Calculated properties

Rh<sub>2</sub>Co, (0001) surface slab, roughly 13 Å in thickness, a {111} face of the cubic parent, outermost rhodium substituted with ruthenium
functional: r²SCAN
vacuum work function: 5.29 eV

Nb<sub>3</sub>Ru(010) surface (Cmcm), 9.0 Å slab
functional: mBEEF
vacuum work function: 4.34 eV

Mg<sub>5</sub>Ni(101) surface (P4/mmm), 9.0 Å slab
functional: HISS
vacuum work function: 3.31 eV

Sc<sub>6</sub>RuGa<sub>2</sub>(10-10) surface (P-62m), 19.8 Å slab
functional: r2SCAN+SOC
vacuum work function: 3.32 eV

IrTe<sub>5</sub>, (010) surface slab, film thickness ~8 Å
functional: LDA
vacuum work function: 5.04 eV

Ti<sub>2</sub>W<sub>3</sub>, (0001) surface slab, roughly 9 Å in thickness, a {111} face of the cubic parent, outermost titanium substituted with aluminum
functional: v2-sregTM
vacuum work function: 4.62 eV

La3Co2Ge4 (C2/m), (010) surface, 4.2 Å film
functional: BEEF-vdW
vacuum work function: 3.16 eV

FePt2Ni, (100) film, about 9 Å thick, with Co for the outermost Fe
functional: PBEsol
vacuum work function: 5.21 eV

Ti5Mo3 (P4/mmm), (110) surface, 9.0 Å film
functional: r²SCAN
vacuum work function: 4.57 eV

AgSn<sub>5</sub>(100) surface (Cmmm), 5.0 Å slab
functional: r²SCAN
vacuum work function: 4.62 eV

Y<sub>5</sub>PtZn<sub>4</sub>(101) surface (P4/mmm), 13.8 Å slab
functional: LDA
vacuum work function: 2.79 eV

Ti2ZnGe3 (Amm2), (010) surface, 7.3 Å film
functional: AM05
remark: doubtful: the cells may differ in a second way, such as a distortion that only some of them made, so their differences needn't come from the stated change
vacuum work function: 3.39 eV

RhPd(11-20) surface (P3m1), 8.1 Å slab
functional: r²SCAN
vacuum work function: 4.64 eV

Fe<sub>2</sub>Pt<sub>3</sub>(010) surface (Fdd2), 12.9 Å slab
functional: BLYP
remark: doubtful: the cells may differ in a second way, such as a distortion that only some of them made, so their differences needn't come from the stated change
vacuum work function: 4.03 eV

RuRhCoAl(11-20) surface (P3m1), 5.4 Å slab
functional: HISS
remark: doubtful
vacuum work function: 4.44 eV

Sc<sub>6</sub>SiSe<sub>5</sub>, (010) surface slab, roughly 12 Å in thickness, a {110} face of the cubic parent, outermost scandium substituted with iron
functional: HSE06
vacuum work function: 4.55 eV

SrMg2Rh2 (P4/mbm), (100) surface, 7.8 Å film
functional: optB88-vdW
vacuum work function: 3.37 eV

HfNiSi<sub>3</sub>(010) surface (Cmmm), 10.1 Å slab
functional: HSE06
vacuum work function: 5.54 eV

MgLa<sub>2</sub>(001) surface (Cmcm), 14.3 Å slab
functional: vdW-DF
remark: doubtful: the cells may differ in a second way, such as a distortion that only some of them made, so their differences needn't come from the stated change
vacuum work function: 2.27 eV

Y<sub>2</sub>MnGa<sub>3</sub>(10-10) surface (P6<sub>3</sub>/mmc), 14.3 Å slab
functional: HSE06
vacuum work function: 3.07 eV

Sc2SbSe (Pmmn), (001) surface, 13.8 Å film
functional: v2-sregTM
vacuum work function: 4.53 eV

TaZn<sub>8</sub>(100) surface (I4/mmm), 8.2 Å slab
functional: HSE06
vacuum work function: 4.11 eV

LaIrZn, (11-20) surface slab, thickness ~11 Å, Pt replacing the outermost Ir atoms
functional: optB88-vdW
vacuum work function: 3.13 eV

RuAl2 (Fddd), (100) surface, 5.9 Å film
functional: LDA
vacuum work function: 4.61 eV

WPt2Ni2 (C2/m), (110) surface, 9.5 Å film
functional: HSEsol
vacuum work function: 5.16 eV

TaNb6 (I4/mmm), (100) surface, 4.9 Å film
functional: PBEsol
vacuum work function: 3.79 eV

YbIr, (110) surface slab, thickness ~12 Å, Pd replacing the outermost Ir atoms
functional: r2SCAN+SOC
remark: doubtful
vacuum work function: 3.11 eV

Hf<sub>2</sub>CuGa(110) surface (Fm-3m), 9.2 Å slab
functional: r²SCAN
vacuum work function: 4.25 eV

RhNi<sub>3</sub>Al<sub>4</sub>(110) surface (P4/mmm), 10.2 Å slab
functional: r²SCAN
vacuum work function: 4.85 eV

LaAg2Si2 (I4/mmm), (100) surface, 8.5 Å film
functional: PBEsol
vacuum work function: 3.91 eV

YZn<sub>2</sub>Ga, (10-10) surface slab, approximately 7 Å thick, indexed in the unit cell of the ordered structure
functional: PBEsol
vacuum work function: 3.14 eV

LaScIn(100) surface (P4/nmm), 9.4 Å slab
functional: PBEsol
vacuum work function: 2.96 eV